DFT results

r2SCAN+U run on VCa5O6 (C2/m) finished: elastic constant C46 = 10.1 GPa
DFT-r2SCAN run on Ir6ZnAl5 (Cmmm) finished: elastic constant C44 = 143 GPa, elastic constant C55 = 144 GPa, elastic constant C66 = 131 GPa
DFT-r2SCAN run on ordered ScAs0.75P0.25 (Cmmm) finished: elastic constant C44 = 51.0 GPa, elastic constant C55 = 86.6 GPa, elastic constant C66 = 50.9 GPa
r2SCAN+rVV10 run on C4H12N2NiO6S2 (P21/c) finished: elastic constant C44 = 15.9 GPa, elastic constant C55 = 20.3 GPa, elastic constant C66 = 17.5 GPa, elastic constant C15 = 4.4 GPa, elastic constant C25 = 4.7 GPa, elastic constant C35 = 6.6 GPa
DFT-r2SCAN run on Mg2Ru7O18 (P-1) finished: elastic constant C45 = 14.8 GPa, elastic constant C46 = -10.2 GPa, elastic constant C56 = 11.0 GPa
r2SCAN+U run on TaNiCa2O6 (P21/m) finished: elastic constant C46 = -0.4 GPa
r2SCAN+U run on La2MgVO6 (P21/c) finished: elastic constant C11 = 306 GPa, elastic constant C12 = 105 GPa, elastic constant C13 = 113 GPa, elastic constant C22 = 229 GPa, elastic constant C23 = 86.5 GPa, elastic constant C33 = 280 GPa
r2SCAN+rVV10 run on C18H32Cl2N2O4 (P-1) finished: elastic constant C45 = -1.1 GPa, elastic constant C46 = 2.5 GPa, elastic constant C56 = -0.2 GPa
r2SCAN+rVV10 run on Ca4As3 (Pbam) finished: elastic constant C11 = 86.2 GPa, elastic constant C12 = 23.9 GPa, elastic constant C13 = 26.9 GPa, elastic constant C22 = 68.1 GPa, elastic constant C23 = 32.2 GPa, elastic constant C33 = 99.3 GPa
r2SCAN+U run on Sn3Mn3Te2O16 (Cm) finished: elastic constant C46 = -3.5 GPa
r2SCAN+rVV10 run on Pt2Y6Te3Se (C2/m) finished: elastic constant C11 = 113 GPa, elastic constant C12 = 42.5 GPa, elastic constant C13 = 50.2 GPa, elastic constant C22 = 112 GPa, elastic constant C23 = 52.5 GPa, elastic constant C33 = 109 GPa
DFT-r2SCAN run on ZnHf2N (R-3m) finished: elastic constant C11 = 310 GPa, elastic constant C12 = 68.2 GPa, elastic constant C13 = 99.0 GPa, elastic constant C33 = 237 GPa, elastic constant C44 = 98.7 GPa, elastic constant C14 = 45.8 GPa
r2SCAN+rVV10 run on C32H28N4NiO8 (P-1) finished: elastic constant C24 = -11.0 GPa, elastic constant C25 = -2.9 GPa, elastic constant C26 = -2.7 GPa, elastic constant C34 = -2.6 GPa, elastic constant C35 = -2.5 GPa, elastic constant C36 = 4.9 GPa
DFT-r2SCAN run on Ir2Sr3Ge4 (C2/m) finished: elastic constant C11 = 88.9 GPa, elastic constant C12 = 54.1 GPa, elastic constant C13 = 35.8 GPa, elastic constant C22 = 126 GPa, elastic constant C23 = 28.5 GPa, elastic constant C33 = 152 GPa
DFT-r2SCAN run on CuRh2Mg3 (P4/mmm) finished: elastic constant C11 = 156 GPa, elastic constant C12 = 91.7 GPa, elastic constant C13 = 74.9 GPa, elastic constant C33 = 172 GPa, elastic constant C44 = 64.9 GPa, elastic constant C66 = 84.8 GPa
DFT-r2SCAN run on Pt4PdNi5 (P4/mmm) finished: elastic constant C11 = 347 GPa, elastic constant C12 = 147 GPa, elastic constant C13 = 183 GPa, elastic constant C33 = 283 GPa, elastic constant C44 = 132 GPa, elastic constant C66 = 80.2 GPa
DFT-r2SCAN run on RuCrNb2 (Fm-3m) finished: elastic constant C11 = 445 GPa, elastic constant C12 = 134 GPa, elastic constant C44 = 68.1 GPa
DFT-r2SCAN run on SnIn3Ca2 (Pmm2) finished: elastic constant C11 = 48.1 GPa, elastic constant C12 = 31.7 GPa, elastic constant C13 = 30.9 GPa, elastic constant C22 = 58.0 GPa, elastic constant C23 = 45.4 GPa, elastic constant C33 = 62.1 GPa
DFT-r2SCAN run on PaO5As (C2/c) finished: elastic constant C11 = 174 GPa, elastic constant C12 = 26.7 GPa, elastic constant C13 = 76.3 GPa, elastic constant C22 = 18.9 GPa, elastic constant C23 = 7.6 GPa, elastic constant C33 = 145 GPa
r2SCAN+U run on In2CrF6 (P-1) finished: elastic constant C44 = 23.3 GPa, elastic constant C55 = 26.4 GPa, elastic constant C66 = 18.5 GPa, elastic constant C14 = -1.6 GPa, elastic constant C15 = -7.0 GPa, elastic constant C16 = -9.9 GPa
DFT-r2SCAN run on Ru2MoHf3 (P4/mmm) finished: elastic constant C11 = 331 GPa, elastic constant C12 = 143 GPa, elastic constant C13 = 116 GPa, elastic constant C33 = 339 GPa, elastic constant C44 = 80.2 GPa, elastic constant C66 = 78.3 GPa
DFT-r2SCAN run on K3TiO4F3 (Cmcm) finished: elastic constant C11 = 67.9 GPa, elastic constant C12 = 16.7 GPa, elastic constant C13 = 29.9 GPa, elastic constant C22 = 67.9 GPa, elastic constant C23 = 23.6 GPa, elastic constant C33 = 89.8 GPa
DFT-r2SCAN run on V2PtBaO8 (C2/m) finished: elastic constant C44 = 36.0 GPa, elastic constant C55 = 26.5 GPa, elastic constant C66 = 26.7 GPa, elastic constant C15 = -14.1 GPa, elastic constant C25 = -12.3 GPa, elastic constant C35 = -11.3 GPa
DFT-r2SCAN run on V2Ba3Li2O7Cl4 (C2/m) finished: elastic constant C44 = 11.7 GPa, elastic constant C55 = 25.8 GPa, elastic constant C66 = 26.8 GPa, elastic constant C15 = 2.8 GPa, elastic constant C25 = 0.4 GPa, elastic constant C35 = 1.8 GPa
DFT-r2SCAN run on Ca3Ga2 (C2/c) finished: elastic constant C46 = 4.1 GPa
r2SCAN+U run on BaMn3P4O14 (P21/c) finished: elastic constant C44 = 40.8 GPa, elastic constant C55 = 45.5 GPa, elastic constant C66 = 44.2 GPa, elastic constant C15 = -3.5 GPa, elastic constant C25 = 12.6 GPa, elastic constant C35 = 3.4 GPa
DFT-r2SCAN run on K2OsNCl5 (Pnma) finished: elastic constant C11 = 25.2 GPa, elastic constant C12 = 11.3 GPa, elastic constant C13 = 7.7 GPa, elastic constant C22 = 31.8 GPa, elastic constant C23 = 12.9 GPa, elastic constant C33 = 20.7 GPa
r2SCAN+rVV10 run on NbSeO5 (P1) finished: elastic constant C24 = 3.9 GPa, elastic constant C25 = -7.0 GPa, elastic constant C26 = 5.8 GPa, elastic constant C34 = 40.0 GPa, elastic constant C35 = 21.4 GPa, elastic constant C36 = 8.7 GPa
DFT-r2SCAN run on SrGe2O3S2 (P21/c) finished: elastic constant C44 = 35.6 GPa, elastic constant C55 = 19.6 GPa, elastic constant C66 = 21.8 GPa, elastic constant C15 = 8.4 GPa, elastic constant C25 = 3.5 GPa, elastic constant C35 = 9.2 GPa
DFT-r2SCAN run on Mg3Ag2Ga9 (Immm) finished: elastic constant C11 = 88.9 GPa, elastic constant C12 = 74.3 GPa, elastic constant C13 = 54.7 GPa, elastic constant C22 = 94.7 GPa, elastic constant C23 = 32.2 GPa, elastic constant C33 = 105 GPa
DFT-r2SCAN run on Ba2Ta6O21Se2 (C2/m) finished: elastic constant C44 = 35.6 GPa, elastic constant C55 = 64.1 GPa, elastic constant C66 = 72.5 GPa, elastic constant C15 = -10.0 GPa, elastic constant C25 = 8.2 GPa, elastic constant C35 = 2.9 GPa
DFT-r2SCAN run on Na3B6O10Cl (P212121) finished: elastic constant C44 = 26.8 GPa, elastic constant C55 = 31.6 GPa, elastic constant C66 = 37.4 GPa